Computed values

## GeBiSbTe₄, free-standing 2D crystal
PBE results
remark: doubtful
ionization potential: 4.57 eV

## NiBNP (space group P-6m2), -1.2% biaxial strain in the (0001) plane
rev-vdW-DF2 results
volume: 13.5 Å³ per atom

## hexagonal Sr₂AgAuSb₂ (space group P6̄m2, hexagonal)
PET-OMat-S (machine-learned potential) results
remark: without LO-TO splitting
top optical phonon: 153 cm⁻¹

## orthorhombic ordered SnS₀.₅Se₀.₅ (space group Pmn2₁, orthorhombic)
LDA results
computed band gap: 0.51 eV